Simulation summary

| compound | symmetry | system | method | V/N [Å^3/atom] |
|---|---|---|---|---|
| In2AsPSe8 | P1 | - | PET-MAD-S 1.6+D3(BJ) (machine-learned potential) | 28.1 |
| Ca4Po3Te | Pm-3m, No. 221 | ε_biax = +1.2% in the (001) plane | DFT (PBEsol) | 33.7 |
| InZnAgZr | Cmm2, No. 35 | - | MACE-MPA-0 (machine-learned potential) | 19.2 |
| SrCa2Ga4 | Immm | +2.4% biaxial strain in the (001) plane | PET-OMAD-S (machine-learned potential) | 26.1 |
| SnAl2ZnO6 | R3, No. 146 | - | r2SCAN+D3(BJ)-ATM | 9.7 |
| ZnCuIrEu | R3m, No. 160 | - | HSE06 hybrid DFT | 20.8 |
| IrMnBr6 | R-3, No. 148 | - | r2SCAN+rVV10 | 25.0 |
| Cu3SbTe4 | C2/m, No. 12 | - | MACE-MPA-0 (machine-learned potential) | 24.2 |
| Ga2AuAg3La2Mg2 | C2, No. 5 | - | r2SCAN+SOC | 22.2 |
| Al3BP4 | Pmm2, No. 25 | - | r2SCAN meta-GGA | 18.2 |
| SnInZn6 | P-6m2, No. 187 | - | DFT (PBEsol) | 17.4 |
| Al3BP3As | Pmm2 | - | r2SCAN meta-GGA | 18.6 |
| SrClBr | P21/m | - | optB88-vdW | 32.4 |
| WNbB2 | Amm2, No. 38 | - | vdW-DF3-opt1 | 10.8 |
| Al2BP3 | I-4m2 | - | PBEsol+D3(BJ) | 16.9 |
| Zn3Ge3P3Sb2As | Cm, No. 8 | - | r2SCAN meta-GGA | 23.2 |